DFT results

| Compound | Space group | System | Method | Density of states within about 0.2 eV of the Fermi level [states/eV per atom] | Mean Fermi velocity [10⁵ m/s] |
|---|---|---|---|---|---|
| TiN | Fm-3m | lattice fixed to that of InN | DFT (PBEsol) | 0.612 | 5.290 |